Simulation summary

Nb3O6Sc (#189)
functional: DFT-r2SCAN
calculated band gap: 0.97 eV

Ba5Pd6 (#65)
functional: DFT-r2SCAN
ratio of the second-largest to the largest principal plasma energy: 0.58
total solar absorptance of a smooth, flat surface: 54 %
visible light transmittance of a film 10 nm thick: 38 %
quasi-static Q_LSPR (−ε1/ε2) at 633 nm: 0.00
reflectivity R(λ = 633 nm): 42 %
difference in reflectivity between polarization directions at a wavelength of 633 nm: 13 points

AlBa2O5Y (#14), temperature: 300
functional: Boltzmann equation in r2SCAN
directionally averaged lattice thermal conductivity κL at 300 K from the r2SCAN phonon BTE: 1.90 W/mK
lowest principal lattice thermal conductivity at 300 K from the phonon Boltzmann equation with r2SCAN force constants: 1.66 W/mK
κL,max/κL,min at 300 K (r2SCAN, BTE): 1.27
mean relative phonon linewidth at 300 K (r2SCAN): 3.5 %
r2SCAN coherence fraction κC/(κP + κC) at 300 K: 24 %

B4BaLa2O12Th (#2)
functional: DFT-r2SCAN
modulus of rigidity (G): 38 GPa
elastic modulus: 101 GPa

thiospinel CuTi2S4 (Fd-3m)
functional: DFT-r2SCAN
net magnetization: 0.11 μ_B/atom

AlCsP2Si7 (#11), temperature: 300
functional: DFT-r2SCAN
c-axis phonon thermal conductivity κph at T = 300 K (Boltzmann transport equation, r²SCAN meta-GGA): 1.59 W/mK

BiTeTh (#129)
functional: DFT-r2SCAN
mass density: 9.98 g/cm³
energy above the convex hull of competing phases: -27 meV/atom
cohesive energy Ec: 4.56 eV atom⁻¹
electronic density of states at the Fermi level N(EF): 0.42 per eV per atom

Sb2O3F3 (R32)
functional: r2SCAN+rVV10
mass density: 4.81 g/cm³
energy above the convex hull of competing phases: 239 meV/atom
cohesive energy Ec: 3.84 eV atom⁻¹
electronic density of states at the Fermi level N(EF): 0.24 per eV per atom

TiFe (Pm-3m)
functional: DFT-r2SCAN
minimum over directions of the r2SCAN phonon-limited resistivity ρ at 300 K: 6.61 μΩ·cm
r2SCAN electrical resistivity anisotropy ratio (max/min): 1.00
Ziman resistivity ρe-ph at T = 77 K (r²SCAN): 0.54 μΩ·cm
temperature coefficient of the phonon-limited resistivity at 300 K: 0.408 % per K
Drude mean free time of electrons at 300 K from the r2SCAN functional: 53.7 fs
r2SCAN plasma frequency: 3.71 eV

LaNi4Pd8 (#139)
functional: DFT-r2SCAN
mass density: 10.41 g/cm³
energy above the convex hull of competing phases: 27 meV/atom
cohesive energy Ec: 4.50 eV atom⁻¹
electronic density of states at the Fermi level N(EF): 0.71 per eV per atom

CaNd3Sc4Te8 (#160)
functional: DFT-r2SCAN
compression modulus: 60 GPa

B4F4H16P4 (#11), (101) slab
functional: r2SCAN+rVV10
remark: perhaps lowered by a distortion
specific surface energy: 0.16 J m-2

Cu3Ga3Al4 (Im-3m)
functional: DFT-r2SCAN
modulus of rigidity (G): 29 GPa
elastic modulus: 80 GPa

Al2CO (Pmc21)
functional: DD-r2SCANH
calculated band gap: 4.32 eV

Mg2N3Nb (#63), without spin polarization
functional: DFT-r2SCAN
formation enthalpy: -1.23 eV atom⁻¹

CTiV4 (#139)
functional: DFT-r2SCAN
maximum local moment m_max: 0.95 μ_B
saturation magnetic polarisation Js: 0.00 T
absolute spin polarisation at the Fermi level: 0.00 %
energy gain of the FM state over the most stable alternative spin configuration: -49.3 meV per magnetic atom